| formula | case | method | remark | log10 of the W(110)/SiO2 uptake rate ratio at 150 °C | log10 of the W(110)/SiO2 uptake rate ratio at 250 °C |
|---|---|---|---|---|---|
| bare W(110) versus amorphous SiO2 with 4.1 OH per nm² | initial uptake of triethylaluminium after the inhibitor (dimethylamino)trimethylsilane (100 Pa; a full layer wherever it stays), precursor at 10 Pa | transition-state theory on r2SCAN+rVV10 (no better than guessing on published processes) | this method missed its lab check on sticking probabilities; first steps on ideal surfaces, not a film's selectivity; one patch of a glass that a learned potential made; the slab has a lower form; this approach missed its lab check on selectivity; uptake on SiO2 may be too high; uptake on W(110) is rough | 13.2 | 10.8 |